First-principles data

Task: estimate the GGA-PBEsol result for oxygen impurity at the CSL Σ9 (114)[1$\bar{1}$0] symmetric tilt boundary in fcc copper (one segregated atom for every 1.08 nm² of boundary) (remark: the same calculation in r2SCAN missed its lab check).
Answer: energy change on moving the solute from an interstitial site in bulk Cu to the most stable segregation site -0.71 eV